Within r2SCAN meta-GGA, NbCoRh2 in P4/mmm is found to have a worst-axis resistivity scaling figure of merit ρ_0 × λ of 19.4 ×10⁻¹⁶ Ω m².

Within r2SCAN meta-GGA, the Ti-Rh-Ga compound Ti2RhGa2 in P4/mbm, no. 127 is found to have a worst-axis resistivity scaling figure of merit ρ_0 × λ of 22.1 ×10⁻¹⁶ Ω m².

ordered Hf1.5Zr0.5Ru in P4/mmm, no. 123 was studied in r2SCAN meta-GGA, where its worst-axis resistivity scaling figure of merit ρ_0 × λ equals 20.3 ×10⁻¹⁶ Ω m².

Within r2SCAN meta-GGA, La2PtSi in Amm2 is found to have a worst-axis resistivity scaling figure of merit ρ_0 × λ of 45.5 ×10⁻¹⁶ Ω m².